Simulation summary

rhombohedral HgPbS2 in R3m was studied in PBE+D3, where its formation energy equals -0.3 eV/atom.